First-principles data

Formula & Symmetry & Case & Theory & Remark & Result \\
\hline
orthorhombic InTa$_{2}$S$_{4}$ & #44 & - & r2SCAN+rVV10 & - & crystallographic density D$_{x}$ 6.61 g/cm³; E$_{compound}$ − E$_{competing}$ phases 10 meV per atom; cohesive energy of the solid 5.63 eV/atom; Fermi-level density of states 0.32 per eV per atom \\
monoclinic Re$_{2}$Fe$_{7}$ & #12 & - & DFT-r2SCAN & - & maximum local magnetic moment 2.63 μ_B; magnetisation μ$_{0M}$ 1.76 T; abs((N_↑ − N_↓)/(N_↑ + N_↓)) at E$_{F}$ 29 %; energy gain of the FM state over the most stable alternative spin configuration 55.6 meV per magnetic atom \\
monoclinic TiMo$_{2}$C$_{2}$ & #15 & - & r2SCAN+rVV10 & - & magnetization M 0.00 μB per atom \\
monoclinic Cu$_{2}$HgGeSe$_{2}$S$_{2}$ & #5 & ($\bar{1}$11)-oriented surface & DFT-r2SCAN & on the CuS side of (−111), next to Hg and S & r2SCAN E$_{act}$ for surface dissociation of H$_{2}$ (gas-phase initial state) 0.717 eV; DFT-r2SCAN transition-state energy for bond cleavage in H$_{2}$ 0.72 eV \\
Zr5Sn3O & P63/mcm & (10-12) surface & DFT-PBEsol & - & E$_{vac}$ − E$_{F}$ 3.94 eV \\
cubic rhodium ditelluride & #205 & - & DFT-PBEsol & - & formation energy -0.44 eV/atom \\
rhombohedral Pb$_{3}$FeSn$_{12}$Te$_{16}$ & #160 & - & r2SCAN+rVV10 & - & formation energy -0.28 eV/atom \\
rhombohedral Bi$_{4}$Te$_{2}$S & #166 & - & r2SCAN+D4 & - & calculated band gap 0.00 eV \\
Pd2SnBi & Pmmn & - & DFT-r2SCAN & - & V/N 21.3 Å³/atom \\
rhombohedral MnAl$_{15}$Sb$_{12}$As$_{4}$ & #160 & - & r2SCAN+rVV10 & - & formation energy -0.27 eV/atom \\
tetragonal GaAlSb$_{2}$ & #122 & (110)-oriented surface & r2SCAN+rVV10 & - & ionization energy (IE) calculated with a semilocal XC functional 4.86 eV; electron affinity E$_{ea}$ calculated with a semilocal XC functional 3.76 eV \\
t-tellurium & - & Cl$_{\mathrm{i}}$ center & r2SCAN+rVV10, against HSE06's band edges & - & donor CTL below the CB minimum 0.16 eV; acceptor ionization energy ΔE$_{A}$ from the valence band edge 0.44 eV; ionisation energy of the defect's deepest level with respect to the closer band edge 0.16 eV \\
thortveitite-type indium germanate & - & - & G₀W₀@r2SCAN & - & offset of the lowest direct bandgap above the fundamental bandgap in one-shot GW before excitonic corrections 0.00 eV \\
monoclinic Ba$_{3}$Au$_{4}$Sb$_{4}$ & #12 & (80$\bar{1}$)-oriented surface & r2SCAN+rVV10 & - & E$_{vac}$ − E$_{F}$ 3.64 eV \\
tetragonal TiCo$_{4}$Be$_{3}$ & #123 & - & DFT-r2SCAN & - & bulk elastic modulus 209 GPa \\
AgTaWO6 & Ima2 & - & DFT-r2SCAN & - & formation energy -2.24 eV/atom \\
orthorhombic Sc$_{2}$Ge$_{3}$ & #71 & - & DFT-r2SCAN & - & V/N 18.9 Å³/atom \\
Ho3Fe2Ni7 & R-3m & - & DFT-r2SCAN & - & crystallographic density D$_{x}$ 9.87 g/cm³; E$_{compound}$ − E$_{competing}$ phases 10 meV per atom; Fermi-level density of states 0.60 per eV per atom \\
Ti2Ta2In & I4/mmm & (001) surface & DFT-r2SCAN & - & specific surface energy 1.56 J/m2 \\
monoclinic Y$_{2}$IrGe & #11 & - & DFT-r2SCAN & - & V/N 22.4 Å³/atom \\
orthorhombic MnPd$_{3}$Ge$_{2}$ & #62 & (012)-oriented surface & DFT-r2SCAN & - & E$_{vac}$ − E$_{F}$ 4.35 eV \\
Pb15AuTe24 & P1 & - & r2SCAN+rVV10 & - & magnetization M 0.00 μB per atom \\
monoclinic rubidium dititanate & #12 & - & DFT-r2SCAN & - & formation energy -2.90 eV/atom \\
tetragonal TaPt$_{12}$Al$_{3}$ & #123 & - & DFT-r2SCAN & - & formation energy -0.76 eV/atom \\
monoclinic W$_{15}$InB$_{16}$ & #5 & - & DFT-r2SCAN & - & V/N 10.5 Å³/atom \\
cubic lutetium stannate & #227 & - & DFT-HSE06 & - & calculated smallest direct gap 4.45 eV; calculated E$_{g}$ (with SOC) 4.43 eV \\
monoclinic In$_{24}$MoSi$_{23}$O$_{72}$ & #5 & - & DFT-r2SCAN & - & crystallographic density D$_{x}$ 4.78 g/cm³; E$_{compound}$ − E$_{competing}$ phases 91 meV per atom; cohesive energy of the solid 5.46 eV/atom \\
HfAu3 & Pmmn & - & r2SCAN+rVV10 & - & magnetization M 0.00 μB per atom \\
orthorhombic Sn$_{3}$Se & #25 & - & r2SCAN+rVV10 & - & formation energy -0.16 eV/atom \\
Hf2CN & R-3m & (01-18) surface & DFT-r2SCAN & - & E$_{vac}$ − E$_{F}$ 2.63 eV \\
tetragonal RuCuBe$_{2}$ & #123 & (311)-oriented surface & DFT-r2SCAN & - & E$_{vac}$ − E$_{F}$ 4.66 eV \\
hexagonal LaPd$_{2}$Ga$_{3}$ & #191 & - & DFT-r2SCAN & - & shear modulus 51 GPa; elastic modulus 134 GPa \\